First-principles data

r2SCAN+rVV10 run on initially clean W(110) after adsorption of 3.5 N atoms per nm², 0.85 nm² cell (remark: from a provisional projection) finished: ⟨ICOHP⟩ of intact W–W back bonds, before modification, surface W sites taking up 1 added N = -2.60 eV, mean ICOHP of the intact W–W back bonds after modification, for surface W bonded to 1 added N = -2.36 eV